Compound	Case	Theory	Remark	Result
non-crystalline InGaZnO₄ formed by cooling at 3 kelvin per picosecond	In atom (bonded to 5 O; 3.69 Å from the defect) at an O vacancy (charge +2; the missing O was bonded to 1 In, 1 Ga and 2 Zn; nearest metals Ga at 1.9 Å, In at 2.1 Å, Zn at 2.5 Å, Zn at 2.5 Å and In at 3.7 Å)	HSE06 on r²SCAN geometries	such values missed their lab check, which had only other elements; a learned potential made the glass	¹¹⁵In nuclear quadrupole coupling constant (C_Q) 335 MHz
amorphous In-Ga-Zn oxide (In:Ga:Zn = 3:1:2)	In atom (bonded to 5 O at 2.04 to 2.33 Å), defect-free, quenched sample 2	DFT (r2SCAN)	such values missed their lab check, which had only other elements; a learned potential made the glass; the sign means little, as η is near 1	¹¹⁵In nuclear quadrupole coupling constant (C_Q) -110 MHz; quadrupolar asymmetry parameter η_Q 0.94
amorphous In-Zn oxide (In:Zn = 5:1)	In atom (bonded to 6 O at 2.12 to 2.26 Å), defect-free, quenched sample 1	HSE06 on r²SCAN geometries	such values missed their lab check, which had only other elements; a learned potential made the glass	¹¹⁵In nuclear quadrupole coupling constant (C_Q) 156 MHz
a-InGaZnO (In:Ga:Zn = 5:1:6)	In atom (bonded to 6 O; to 5 O without the defect; 3.46 Å from the defect) at interstitial H (charge -1; as a hydroxyl; nearest metals Zn at 2.4 Å, Zn at 2.5 Å, Zn at 2.5 Å, Ga at 2.7 Å and In at 2.8 Å)	HSE06 on r²SCAN geometries	such values missed their lab check, which had only other elements; a learned potential made the glass; it may ionize in a larger cell; metals trap two of the electrons, and in HSE06 such forms are almost never as stable as charge +1; includes a lasting rearrangement of the glass	¹¹⁵In nuclear quadrupole coupling constant (C_Q) 273 MHz